Compound; Space group; Case; Functional; Result
Ba3AgCdS3F3; Pmmn; (101) surface; r2SCAN; γ_surf 0.64 J/m2
orthorhombic ScHf3N; Pmn2_1; -; HSE06; calculated electronic band gap 0.00 eV
tetragonal FeCo4Al3; P4/mmm; -; r2SCAN; "calculated density 6.77 g/cm^3; ΔE vs. competing phases 30 meV atom⁻¹; atomisation energy per atom 4.73 eV per atom; DOS at E_F 0.27 per eV per atom"
orthorhombic PtSbAs; Pnma; (100) slab; r2SCAN; γ_surf 0.83 J/m2